Calculated properties

Compound	System	Method	Remark	Result
O vacancy near the amorphous SiO2/amorphous InGaZnO4 interface (model 2)	5.7 Å into the a-SiO2 from interface 2	DFT (r2SCAN)	one site in one model; one charge is only metastable; includes a wider rearrangement of the stack; the same calculation in HSE06 missed its lab check	transition level above valence band of amorphous InGaZnO4 (+2/+1) 3.47 eV; transition level above valence band of amorphous InGaZnO4 (+2/0) 2.58 eV
O_i point defect near the interface of a-HfO2 on a-InGaZnO4	at a depth of 5.5 Å in amorphous HfO2 from interface 2, bonded to 2 Hf + 1 O for q = +2 and to 3 Hf for q = -2	TASK	one site in one model; the glass itself may hold the carrier; the defect moves or rebonds away from this site; the same calculation in HSE06 missed its lab check	transition level above valence band of amorphous InGaZnO4 (+2/0) 0.31 eV
Sn_Ga with added H near the a-Al2O3/a-InGaZnO4 interface	2.5 Å into the a-InGaZnO4 from interface 2	DFT (r2SCAN)	one site in one model; one charge is only metastable; the glass itself may hold the carrier; includes a wider rearrangement of the stack; the same calculation in HSE06 missed its lab check	transition level above valence band of amorphous InGaZnO4 (+2/0) 1.91 eV